Calculated properties

We ran PBE on a (111)-cut slab of Au (gold) (around 12 Å in thickness) and found that its DOS within ~0.2 eV of E_F is 0.298 states/eV per atom.